Sn2Ba2Sb3 in #12 was studied in r2SCAN+rVV10, where its enthalpy of formation equals -0.70 eV/atom.
As measured, Mn7SiO12 (I41/acd) has a formation enthalpy of -4260 kJ/mol (braunite, 298.15 K). braunite Mn7SiO12 was studied in r2SCAN+U, where its enthalpy of formation equals -2.23 eV/atom.
Al3Zr3C in #227 was studied in DFT (r2SCAN), where its enthalpy of formation equals -0.63 eV/atom.
Within DFT (r2SCAN), ZrCuGa2 in Cmcm is found to have an enthalpy of formation of -0.45 eV/atom.